First-principles data

Ba2ScSbO6 (Fm-3m), Sn substituting for Sb, 1 in 4 by WC (remark: doubtful: it includes the strain energy of another functional's geometry) -> substitutional energy 0.96 eV
SrCa2LaNi8 (R3m) by SevenNet-0 (machine-learned potential) -> V/N 16.1 Å³ per atom
tetragonal YGa₆AlN₈ (P-42m), neutral point defect Alᵢ, 32 atoms per supercell by r²SCAN (remark: doubtful: two programs disagree under PBEsol) -> net magnetic moment of the simulation cell (spin only) 1 Bohr magnetons
cubic TiS₂, point defect Hf(Ti), substituted fraction x = 1/16 by r²SCAN -> a-axis lattice constant 9.848 Å, doped-site bond distance d_avg, averaged over the 6 nearest neighbours 2.522 Å, relative change in volume per atom 1.022 %
tetragonal Fr₂ZnF₄ (I4/mmm), point defect S(F) (next to 1 Zn), substituted fraction x = 1/20 by GGA-PBEsol -> net magnetic moment of the simulation cell (spin only) 1 Bohr magnetons, max. atomic spin moment m_s 0.538 Bohr magnetons
hexagonal Co₂Sn₃ (P6₃/mmc), (0001)-oriented surface, thickness t = 18.9 Å by r²SCAN -> specific surface energy 0.81 J m⁻²
orthorhombic PuSi (Pnma), (001)-oriented surface, thickness t = 11.2 Å by r²SCAN (remark: doubtful: it includes the strain energy of another functional's geometry) -> specific surface energy 1.38 J m⁻²
Fr2AsOF5 (I4mm) by SCAN -> electron effective mass 0.64 m_0
trigonal KGaPH (P3m1), point defect As(P), substituted fraction x = 1/9 by HSE06 -> a-axis lattice constant 3.941 Å, cell length c 6.053 Å, doped-site bond distance d_avg, averaged over the 3 nearest neighbours 2.470 Å, relative change in volume per atom 0.771 %
triclinic Ca₈PtIn₂ (P-1) by vdW-DF-cx -> DOS within ~0.4 eV of E_F 0.739 states/eV per atom
FeIr2Rh (I-4m2), (100) surface, 3.8 Å film by BEEF-vdW -> magnetic moment 0.94 μB per atom
trigonal TiTaNb (P3m1), neutral point defect Ta(Nb), 27 atoms per supercell by r²SCAN -> DOS within ~0.4 eV of E_F 1.358 states/eV per atom
monoclinic SrLa₂InN (P2/m), point defect Ge(In), substituted fraction x = 1/6 by r²SCAN+SOC -> DOS within ~0.4 eV of E_F 0.423 states/eV per atom
orthorhombic Mg₄La₂PtCu (Amm2), (010)-oriented surface, thickness t = 10.8 Å by r²SCAN+SOC -> computed energy band gap 0.00 eV
orthorhombic CoGa₂ (Cmcm) by r²SCAN+rVV10 -> DOS within ~0.4 eV of E_F 0.370 states/eV per atom
tetragonal Hf₂CuAs₄ (P-4m2), point defect Ni(Cu), substituted fraction x = 1/4 by HSE06 -> substitutional energy -0.41 eV